ordered Fe₄NiIn₀.₅Ga₁.₅ (Pm); PET-OMat-S (machine-learned potential); S-wave velocity of the polycrystalline material 2.633 km s⁻¹; θD from elastic constants 377.2 K
CsLaTe₂ (R3m); PBEsol; E_f -1.45 eV atom⁻¹
Hf₅NbN₆ (R32), Ti dopant on a Hf site (site 2 of 2), 1 in 20; r²SCAN; a 5.386 angstrom; cell length c 16.29 angstrom; avg. dopant–NN distance (6 neighbors) 2.223 angstrom; ΔV/V (per-atom volumes) -0.705 %
Sc₅MnCu₄ (110) (P4/mmm), 4.5 Å film; HSE06; WF 3.44 eV
MgCu2-type YbNi₂, neutral Ni-on-Yb antisite, 24-atom cell; PBEsol; average nearest-neighbor outward relaxation at the defect site -0.064 angstrom; maximum host-atom displacement 0.165 angstrom
CdAt₂, 2D slab; r²SCAN; a 4.393 angstrom; thickness excluding van der Waals radii 3.576 angstrom
CeRuSi₃ (I4mm), Pd dopant on a Ru site, 1 in 5; r²SCAN; a 4.190 angstrom; cell length c 9.901 angstrom; avg. dopant–NN distance (5 neighbors) 2.403 angstrom; ΔV/V (per-atom volumes) 0.317 %
Y₆Cu₆InGe₂ (C2/m); r²SCAN; Ge–neighbour distance averaged over the 2 closest atoms 2.681 angstrom; In–neighbour distance averaged over the 2 closest atoms 2.728 angstrom